Calculated properties

formula & space group & system & functional & remark & calculated band gap [eV] & measured \\
\hline
C₆H₁₈AlCl₃N₂ & Pnma, no. 62 & +2% uniaxial strain along [100] & PBEsol+D3(BJ) & - & 5.8 & - \\
A15 Mo₃Pt & Pm-3n, no. 223 & at 20 GPa & HSE06 & - & 0.0 & Mo3Pt (A15, Pm-3n) at ambient pressure: band gap = 0 eV (a metal, no gap) \\
MnGa₂S₂Se₂ & P1, no. 1 & - & LC-ωPBE & - & 7.8 & - \\
SiGe & Pnnm, no. 58 & - & PBEsol & - & 0.4 & Si0.5Ge0.5 (alloy, amorphous): optical gap = 1.43 eV (film, hydrogenated a-Si,Ge:H, about 50 at.% Ge, magnetron sputtered, Tauc plot) \\
Co₅AlCu & I4mm, no. 107 & +1.6% biaxial strain in the (001) plane, other dimensions held & EV93 & - & 0.0 & - \\
Mn3IrRhSe8 & Cm & - & r2SCAN & not the ground state & 0.0 & - \\
C₁₀H₁₀F₆IN₂P & C2/m, no. 12 & - & HSE06+D3(BJ) & - & 4.7 & - \\
Ca2GeF8 & C2/m & - & evGW0@r²SCAN & - & 10.8 & - \\
Cd4Se3Te & R3m & - & evGW0@r²SCAN & - & 1.1 & - \\
Ta₂W₂Cu & I4/mmm, no. 139 & - & HSE06 & - & 0.0 & - \\
MgLa₂SiO₆ & R-3, no. 148 & - & r2SCAN & - & 4.5 & - \\
Ti₂Mo₃ & R-3m, no. 166 & on the lattice of V2Mo3 & LDA & - & 0.0 & - \\
SnO & Pca2₁, no. 29 & +3% uniaxial strain along [100] & LDA & - & 1.5 & unstrained SnO (P4/nmm): band gap = 0.7 eV (indirect, approximate) \\
Ti3CrC4 & Cmmm & - & OFR2 & - & 0.0 & - \\
GaAsAl₄N₂P₄ & Cm, no. 8 & on the lattice of InGaAl4N2P4 & DD-RSH-CAM & - & 1.2 & - \\
Ag₂HfSSe₂ & C2/m, no. 12 & - & LDA & - & 0.7 & - \\